Computed values

the aqueous equilibrium [Ag(NH3)(H2O)]⁺ ⇌ [Ag(NH3)(OH)] + H⁺ by PBE0-D3(BJ)/SMD//B3LYP-D4 with 12 explicit outer waters (remark: the same calculation in ωB97M-V/SMD missed its lab check; the method's mean absolute error on like measurements is 2.2 log units) → pKa value at 25 °C 6.8
corundum (aluminium oxide), Os-for-Al substitution, total magnetic moment 3 μB for q = +2 and 2 μB for q = +1 by r²SCAN (remark: such values missed their lab check) → Franck–Condon relaxation energy in charge state +2 after a vertical transition from charge state +1 0.99 eV, Huang–Rhys factor in charge state +2, starting from the geometry of charge state +1 12, effective vibrational quantum ħΩ at charge +2 along the generalized coordinate Q between charge states +2 and +1 76 meV, Franck–Condon relaxation energy in charge state +1 after a vertical transition from charge state +2 1.00 eV, Huang–Rhys factor in charge state +1, starting from the geometry of charge state +2 12, effective vibrational quantum ħΩ at charge +1 along the generalized coordinate Q between charge states +2 and +1 76 meV
carbon-doped oxide (SiCOH) with two CH3 for every three Si (amorphous Si27C18O45H54 model), reaction Si-CH3 + HF → Si-F + CH4 of one molecule with one Si-CH3 bond, after reaction at one Si–C bond (1.83 Å) chosen for its low-lying transition state, where the attacked Si had 3 O and 1 C neighbors and the leaving C had 3 H and 1 Si, at 109°, 110° and 113° to the bond by r2SCAN+rVV10 (remark: the glass is a bond-switching model) → Si(attacked)–F(molecule) distance 1.59 Å
scission of chemisorbed CH2NH2 into adsorbed CH2 and adsorbed NH2 on CsCl-type RuSi(110) with Ru/Si termination by rev-vdW-DF2 (remark: this method missed its lab check; the barrier may be too low, as DFT didn't follow the whole path) → forward activation barrier from the adsorbed reactant 1.31 eV
otherwise clean Si0.75Ge0.25(001)-(2×1) strained to the Si lattice constant (−1.0%), reaction Cl* + H* → HCl(g) (recombinative desorption) at the two atoms of one dimer (Si-Cl and Si-H), surface cell area 2.36 nm² by r2SCAN+rVV10 (remark: not checked against measurements; one random arrangement of the alloy) → energy of reaction to the separated products 2.86 eV
Ti4 cluster on freestanding monolayer MoS2 with one in 16 top S atoms missing, most stable three-dimensional or standing geometry by r2SCAN+rVV10 → r_min(Ti-Ti) within the cluster 2.52 Å, shortest bond length to surface S 2.40 Å, net atomic charge summed over the cluster, Bader method 2.18 e, m_s of the cluster (Hirshfeld, net) 3.8 Bohr magnetons, cluster–support adhesion energy, E_adh (gas-phase cluster fixed in the adsorbed geometry as reference, positive for binding) 7.88 eV
gas-phase electron-impact dissociative ionization e + C4H2 → CHCC⁺ + CH + 2e, parent molecule: butadiyne by r2SCAN-D4//ωB97X-D3(BJ) → thermochemical reaction threshold ΔE(0 K) 18.19 eV
Ga_i in a-Si:H ([H] = 10 at.%), +1 charge state, average over supercells by r²SCAN (remark: a learned potential made the glass) → net magnetic moment (spin) before the hop 0 Bohr magnetons, d_min(Ga–X), X = any atom, migration initial state 2.44 Å, glass strain energy at the initial minimum of the migration path 1.09 eV
nickel monosilicide (space group Pnma, No. 62), Al_i diffusion, lattice parameters b < a < c by optB86b-vdW on r2SCAN geometries (remark: not checked against measurements) → migration energy along [010] 1.50 eV, activation energy for migration within the (100) plane 1.74 eV, migration barrier in all three dimensions 1.92 eV, dissolution energy of Al at the rate-limiting saddle point (reference: bulk aluminum) 3.64 eV, true interstitial energy above the ground-state configuration on a host lattice site 0.78 eV, diffusion barrier between interstitial sites, excluding paths that rest on a host atom's site 0.95 eV
amorphous In-Ga-O with In:Ga = 3:1, O vacancy (charge +1; the missing O was bonded to 1 In and 2 Ga; nearest metals Ga at 1.7 Å, In at 2.1 Å, Ga at 2.4 Å, Ga at 2.7 Å and Ga at 3.5 Å) by HSE06 on r2SCAN geometries (remark: not checked against measurements; a learned potential made the glass; this form is never the stable one in HSE06) → second-moment width √M_2 of the full In, Ga and H ESR hyperfine envelope 146.8 mT, standard deviation of the complete electron paramagnetic resonance line shape from hyperfine coupling to all indium, gallium and hydrogen nuclei but the single largest contributor 50.1 mT, normalized participation ratio of the spin density (~180-atom cell) 0.042
diamond cubic silicon, Te–vacancy pair (Te_Si–Va_Si), charge -1, spin 1/2, about Cs symmetry, nucleus: Si with 4 Si at 2.36 to 2.37 Å, 6.15 Å from the atom with the most spin, mean of 2 alike by DD-PBE0 on HSE06 geometries → net spin within the atom's Voronoi cell 0.013 electrons
amorphous In-Ga-O with In:Ga = 1:1, O atom (bonded to 1 In and 2 Ga; 3.95 Å from the defect) at an O vacancy holding two H (charge +2; as one H on metal and a hydroxyl; the missing O was bonded to 1 In and 2 Ga; nearest metals Ga at 1.8 Å, Ga at 1.9 Å, In at 2.4 Å, Ga at 3.4 Å and In at 3.8 Å) by LAK on r2SCAN geometries (remark: such values missed their lab check; a learned potential made the glass) → oxygen-17 quadrupolar coupling C_Q 5.71 MHz
face-centered cubic lanthanum, r²SCAN geometry by r²SCAN (remark: the structure isn't fully relaxed; the lattice has imaginary phonons at 295 K in one or more functionals) → ⟨v_F⟩ 4.83 ×10⁵ m/s
aluminum nitride (space group P6_3mc, No. 186), N primary knock-on atom (PKA), WZ, PKA coordinated by 4 Al, 192 atoms, 0 K, [0.11 0.08 -0.19 -1] recoil, 10° to a PKA→bonded neighbor vector, impact parameter b = 0.3 Å for Al 1.9 Å downrange, single run, E_PKA = 51.4 eV by PBEsol on r2SCAN geometries (remark: not checked against measurements) → maximum potential energy along the trajectory relative to the perfect crystal 34.89 eV
C(0001) (graphite), one impact of a neutral 56 eV Ar atom, incident along the normal, aimed at a point 0.1 Å from the highest C atom, on a line that passes 0.10 Å from C at the top and 1.36 Å from C at the top, slab at 0 K, depths below the host's highest atom, negative above it by r2SCAN molecular dynamics (remark: one trajectory, not a mean) → projectile depth after 31.7 fs -0.17 Å, projectile depth after 70 fs 0.26 Å, projectile depth after 90.1 fs -0.38 Å, projectile depth after 104.1 fs -1.06 Å, projectile depth after 117.2 fs -1.73 Å, projectile depth after 130.4 fs -2.42 Å
zircon (ZrSiO4), vacant Si site, charge -1, spin 1/2, about C1 symmetry, nucleus: Zr with 8 O at 1.95 to 2.37 Å, 4.3 Å from the atom with the most spin by DD-PBE0 on HSE06 geometries (remark: the state is in doubt; the isotropic part is numerically unsure by about 3 MHz; the isotropic part lacks core polarization) → ⁹¹Zr isotropic hyperfine coupling constant -3.44 MHz